Calculated properties

| compound | symmetry | system | theory | remark | result |
|---|---|---|---|---|---|
| Zr6AuSn | Pm-3 | substitutional Ga on the Sn site (Ga(Sn)), 1-in-4 replacement | DFT-r2SCAN | - | lattice constant a 5.546 Å; mean distance from the doped site to its 12 nearest neighbours 3.076 Å; change in volume per atom -0.929 % |
| BaCuSn | C2/m | (010) surface plane, t_film = 4.4 Å | N12 | - | density of states within about 0.2 eV of the Fermi level 0.642 states/eV per atom |
| Sn2PtS4Se2 | Cm | two-dimensional crystal, 2 monolayers | r²SCAN+D3(BJ) | doubtful | electron affinity 5.07 eV |
| Hf2Ru | I4/mmm | - | DFT-r2SCAN | - | lattice constant a 3.244 Å; lattice constant c 10.47 Å; density 13.80 g/cm³; mean distance to the nearest neighbour 2.793 Å; mean distance from Hf to its 14 nearest neighbours 3.091 Å |
| YScPt2 | Fm-3m | Nb substituting for Sc, 1 in 8 | DFT-PBEsol | - | density of states within about 0.4 eV of the Fermi level 0.661 states/eV per atom |
| CoNi2Ga6 | P-3m1 | substitutional Li on the Ni site (Li(Ni)), 1-in-8 replacement | DFT-r2SCAN | doubtful | substitution energy 1.03 eV |
| Y2Mo2O7 pyrochlore | - | substitutional Ca on the Y site (Ca(Y)), 1-in-8 replacement | DFT-r2SCAN | - | density of states within about 0.4 eV of the Fermi level 0.231 states/eV per atom; spin polarisation near the Fermi level 99.94 %; net spin moment of the cell 15 μB; largest spin moment on one atom 1.289 μB |
| LuPd2Si | Pnma | - | OFR2 | - | calculated band gap 0.00 eV |